First-principles data

formula  symmetry  theory  result
orthorhombic Nb₃TaZr  Cmcm  r2SCAN  formation energy 0.07 eV per atom
hexagonal Ca₃Cl₁₂Tl₅  P6̄2m  r2SCAN+rVV10  permittivity at 633 nm (ε1) 2.7; permittivity at 633 nm (ε2) 0.64
Fr2Hg3Po2  C2/m  r2SCAN+rVV10  interband ε2 (3 eV) 7.4; interband ε2 (5 eV) 4.6
orthorhombic HfRu₆Ti₅  Immm  r2SCAN  nearest neighbours (Ti–Ru) 2.62 Å; nearest neighbours (Hf–Ru) 2.70 Å
tetragonal ordered SrAg₂In₁.₅Ga₀.₅  P4̄m2  r2SCAN  states at the Fermi level 0.50 per eV per atom
tetragonal GaPd₅Se  P4/mmm  r2SCAN  elastic constant (C11) 182 GPa; elastic constant (C12) 127 GPa; elastic constant (C13) 131 GPa; elastic constant (C33) 182 GPa; elastic constant (C44) 59.0 GPa; elastic constant (C66) 48.7 GPa
rhombohedral Mg₂Ni₃Rh  R3̄m  r2SCAN  plasma frequency 4.32 eV; rms Fermi velocity 3.45 ×10⁵ m/s; resistivity times mean free path 9.95 ×10⁻¹⁶ Ω m²; lowest plasma frequency 4.12 eV; highest plasma frequency 4.70 eV; resistivity times mean free path along best axis 8.79 ×10⁻¹⁶ Ω m²
Ca5AuIn4  P4/mmm  r2SCAN  formation energy -0.62 eV per atom
PdPtBi2  P-3m1  r2SCAN  reflectance (450 nm) 59 %; reflectance (550 nm) 67 %; reflectance (633 nm) 71 %; reflectance (650 nm) 72 %
orthorhombic CuPtRhTi  Pmmm  r2SCAN  permittivity at 633 nm (ε1) 21; permittivity at 633 nm (ε2) 51
hexagonal FLaTe  P6̄m2  r2SCAN  volume 24.4 Å³ per atom
triclinic B₂O₆PtYb₂  P1̄  r2SCAN  formation energy -2.58 eV per atom
orthorhombic CuNaSe₅Zr₂  Cmcm  r2SCAN  electron density of states mass 1.7 m_e; effective density of conduction states at 300 K 5.5e+19 per cm³; distance to the next conduction band 0.00 eV; hole mass 0.47 m_e; hole density of states mass 0.94 m_e; effective density of valence states at 300 K 2.3e+19 per cm³
tetragonal AuTiV₂  P4₂/mmc  r2SCAN  electrons per atom (filled shells, Ti 3d) 3.0; band centre from the Fermi level (filled shells, Ti 3d) -1.46 eV; electrons per atom (filled shells, V 3d) 4.0; band centre from the Fermi level (filled shells, V 3d) -1.35 eV; electrons per atom (filled shells, Au 5d) 9.4; band centre from the Fermi level (filled shells, Au 5d) -5.74 eV
monoclinic C₃Cr₂V₂  C2/m  r2SCAN  absorption of a small sphere in water (400 to 700 nm) 13 μm²/μm³; absorption of a small sphere in water (700 to 1350 nm) 4.7 μm²/μm³
rhombohedral BaCaClP  R3m  r2SCAN+rVV10  electron mass (in the ab plane) 0.50 m_e; electron mass (along c) 0.51 m_e